Crystal	Space group	System	Theory	Remark	Formation energy [eV]
TaNbW2S8	P3m1, No. 156	neutral tungsten vacancy (VW) (site 1 of 2), 36-atom cell, from the pure elements	DFT (r2SCAN)	doubtful: it includes the strain energy of another functional's geometry	5.62
Ag2CuVTe4	P-42m, No. 111	neutral copper vacancy (Vac_Cu), 32-atom cell, from the pure elements	r²SCAN-L	doubtful: it includes the strain energy of another functional's geometry	0.64
Y8P3S4	C2/m, No. 12	neutral sulfur vacancy (VS) (site 3 of 3), 30-atom cell, from the pure elements	vdW-DF-cx	doubtful: it includes the strain energy of another functional's geometry	5.17
Pt5S4Se6	P3m1, No. 156	neutral selenium antisite on the platinum site (SePt) (site 2 of 5), 60-atom cell, from the pure elements	rev-vdW-DF2	doubtful: it includes the strain energy of another functional's geometry	1.62
Y4Ni2InSn4	P-1	neutral Y vacancy (16-fold site), 33-atom cell, from the pure elements	hybrid DFT (HSE06)	doubtful: it includes the strain energy of another functional's geometry	3.47
Zr3Pd5	P4/mmm, No. 123	neutral palladium vacancy (VPd) (site 1 of 3), 32-atom cell, Zr-rich	r²SCAN+SOC	doubtful: it includes the strain energy of another functional's geometry	1.23
Cr5B2Ge	I4/mcm, No. 140	neutral chromium vacancy (VCr) (3-fold site), 32-atom cell, from the pure elements	mBEEF	doubtful: it includes the strain energy of another functional's geometry	1.22
MgZnGa2Al2O8	Imm2	neutral Mg-on-Ga antisite, 28-atom cell, from the pure elements	WC	doubtful: it includes the strain energy of another functional's geometry	0.53
Ta3V2C5	R-3m, No. 166	neutral tantalum vacancy (Vac_Ta) (site 1 of 2), 40-atom cell, from the pure elements	r²SCAN+D3(BJ)	-	4.23
In2AlPAs2	P3m1, No. 156	neutral phosphorus vacancy (VP) (next to 3 Al and 1 In), 48-atom cell, from the pure elements	hybrid DFT (HSE06)	doubtful: it includes the strain energy of another functional's geometry	3.55
Sc3GaN4	C2/m, No. 12	neutral nitrogen vacancy (VN) (next to 1 Ga and 5 Sc), 32-atom cell, from the pure elements	r²SCAN+D3(BJ)	-	3.93
Cu4GaTe5	Cm, No. 8	neutral tellurium vacancy (VTe) (site 3 of 5), 30-atom cell, from the pure elements	SevenNet-0 (machine-learned potential)	-	0.92
K2WO3S	C2/m, No. 12	neutral tungsten vacancy (VW), 28-atom cell, from the pure elements	DFT-PBEsol	-	3.46
Sr3Ag2Ga7	C2/m	neutral Ga vacancy (site 1 of 3), 36-atom cell, from the pure elements	DFT-PBEsol	-	1.39
MgZnO2	P63mc	neutral O vacancy (next to 1 Mg and 3 Zn), 32-atom cell, from the pure elements	DFT (LDA)	doubtful: it includes the strain energy of another functional's geometry	5.07
Al2AsBi	I-42d, No. 122	neutral aluminum vacancy (VAl), 32-atom cell, from the pure elements	DFT (r2SCAN)	-	2.71